Task: estimate the HSE06 result for Y3AlN4 [Pm-3m].
Answer: average volume per atom 13.3 Å^3/atom

Q: What does optB88-vdW give for Sb substituting for Ge (next to 4 Si) in SiGe [P-4m2] (1 in 32) (remark: doubtful: it includes the strain energy of another functional's geometry)?
A: The ΔE_sub is 1.08 eV.

Q: What does r2SCAN give for a neutral Ga vacancy (site 3 of 3) in Hf4PtGa3 [Pmm2] (32-atom cell)?
A: The DOS near E_F (about ±0.4 eV) is 0.580 states/eV per atom.

Task: estimate the HISS+SOC result for RbSr2BiO5 [Immm].
Answer: theoretical smallest valence-to-conduction band gap at the same k-point 3.850 eV

Task: estimate the PBEsol result for ordered BeHg0.5Zn0.5Se0.5Te1.5 [Pmm2] (remark: doubtful).
Answer: average electronic part of the relative permittivity 9.302 and orientationally averaged refractive index in the long-wavelength limit 3.050

Task: estimate the r2SCANh result for CsIrS2 [P63/mmc].
Answer: theoretical widest band gap in the vicinity of the Fermi level 2.193 eV and theoretical highest occupied to lowest unoccupied eigenvalue gap 2.193 eV

Task: estimate the vdW-DF-cx result for the (110) facet of Ca2Au3Al4Si2 [Cmmm] (8.1 Å film).
Answer: WF 3.89 eV

Q: What does r2SCAN give for Os2B3 [P6_3/mmc]?
A: The formation energy from the elements is -0.27 eV atom⁻¹.

Task: estimate the SOGGA result for an Au(Ag) center (site 2 of 5) in AgCu [P4mm] (1 in 20).
Answer: DOS near E_F (about ±0.4 eV) 0.282 states/eV per atom

Task: estimate the r2SCAN result for HfZrV2C3N [P2/m].
Answer: mean nearest-neighbour (NN) distance of hafnium for a coordination number of 6 2.250 Å and mean nearest-neighbour (NN) distance of zirconium for a coordination number of 6 2.264 Å

Q: What does r2SCAN give for the (110) facet of Sr2MgAu [P4/mmm] (13.4 Å film)?
A: The γ_surf is 0.53 J m-2.

Q: What does r2SCAN give for Hg substituting for Cd (site 3 of 5) in Cd5ZnS5Te [P3m1] (1 in 20)?
A: The lattice parameter along the a axis is 4.173 Å, the c is 20.61 Å, the mean distance between the dopant and its 4 nearest neighbours is 2.567 Å and the atomic volume change ΔΩ/Ω_0 is 0.092 %.